{"compound": "near-interface oxygen vacancy in a-ZrO2/a-SiO2", "system": "2.7 Å into the amorphous SiO2 from interface 2, at a site bonded to 2 Si", "method": "DFT-r2SCAN", "remark": "one site in one model; not converged with the cell's size; the same calculation in HSE06 missed its lab check", "(+2/0) charge transition level above the a-ZrO2 VBM [eV]": 2.16}
{"compound": "an O vacancy with added H near the interface of amorphous ZrO2 on amorphous Al2O3", "system": "5.2 Å into the amorphous Al2O3 from interface 1", "method": "HISS", "remark": "one site in one model; a metastable level in HSE06; the passivant doesn't stay bonded at the defect; a nearby site is lower; a lower state of another sort isn't counted; includes a wider rearrangement of the stack; its depth differs with its charge; the same calculation in HSE06 missed its lab check", "(+3/+2) charge transition level above the a-ZrO2 VBM [eV]": 5.29}